Calculated properties

Task: estimate the PET-OMat-S (machine-learned potential) result for TiWSe₂ (P3̄m1, #164).
Answer: G_H 81.47 GPa, Hill-averaged Young's modulus 205.9 GPa, C11 210.8 GPa, C12 83.55 GPa, C13 122.6 GPa and C33 246.6 GPa

Task: estimate the SevenNet-l3i5 (machine-learned potential) result for IrCu (C2/m, #12).
Answer: G_H 34.53 GPa, Hill-averaged Young's modulus 97.81 GPa, ν_H 0.416, v_L (polycrystal) 4.012 km/s, polycrystalline shear wave velocity 1.519 km/s and elastic Debye temperature θ_D 211.9 K

Q: What does GGA-PBE give for rock-salt InN (Fm3̄m, #225) (using the HfN cell parameters)?
A: The G_H is 128.6 GPa, the Hill-averaged Young's modulus is 329.3 GPa, the C12 is 167.9 GPa, the C44 is 132.3 GPa and the polycrystalline shear wave velocity is 3.761 km/s.

Task: estimate the PET-MAD-S 1.6 (machine-learned potential) result for Cd3Zn3Se2Te4 (P3m1).
Answer: G_H 17.31 GPa, Hill-averaged Young's modulus 45.94 GPa, C11 70.37 GPa, C12 29.70 GPa, C13 29.43 GPa and C33 81.88 GPa